optB88-vdW predicts that Al₂GaAs₃ [Pmn2₁] has a calculated minimum direct band gap of 1.330 eV.

HSE06 gives the (100) surface of Pb2CdS3 [Imm2] (10.6 Å film) a calculated minimum direct band gap of 0.925 eV.